Calculated properties

According to PBEsol, monoclinic Ag2Zn2F7 (#12) has a cell volume per atom of 16 Å³ per atom.
According to r2SCAN, TaPt2S4Te2 (C2/m) (+1.5% biaxial strain in the (001) plane) has a longest S bond length in the first coordination shell of 2.451 angstrom and a strain along the (001) plane normal of -1.530 %.
At the optB88-vdW level, hexagonal Fe2GaC (#194) (remark: not the ground state) shows an average DOS within approximately ±0.2 eV of the Fermi level of 0.849 states/eV per atom, a DOS spin polarization near EF of -48.35 % and a largest single-site spin moment (m_max) of 1.270 μB.
At the r2SCAN level, tetragonal Pb4CaO5 (#87) shows a ΔHf of -1.6 eV atom⁻¹.
At the optB88-vdW level, M'-type yttrium tantalate (under +2.4% shear between [010] and [001]) shows a direction-averaged hole mass mh (harmonic mean) of 1.994 m_e.
According to r2SCAN, orthorhombic NiCoSe3 (#36) has an average DOS within approximately ±0.2 eV of the Fermi level of 0.667 states/eV per atom.
At the r2SCAN level, Pt7Pb (Fm-3m) (+1% biaxial strain in the (110) plane) shows a mass density of 19.95 g/cc, a mean NN distance of 2.808 angstrom, a shortest Pt nearest-neighbour distance of 2.808 angstrom, a longest Pt bond length in the first coordination shell of 2.871 angstrom and a strain along the (110) plane normal of -1.227 %.
At the HSE06 level, monoclinic PtFe4Ni3 (#5) shows a calculated bandgap energy of 0.0 eV.
At the HSE12 level, hexagonal Sr2Ag2PSb (#187) (P = 2 GPa) shows a calculated lowest direct bandgap of 0.587 eV.
At the MS2 level, Pb3SnTe4 (C2/m) (remark: doubtful) shows a direction-averaged hole mass mh (harmonic mean) of 0.098 m_e.
According to LDA, cubic TaCo2Al (#225) has a cell volume per atom of 12 Å³ per atom.
At the PBEsol level, tetragonal Ba2Cd2Sb2O (#139) (same cell size and shape as Ba2Sr2Sb2O) shows an average DOS within approximately ±0.2 eV of the Fermi level of 0.291 states/eV per atom.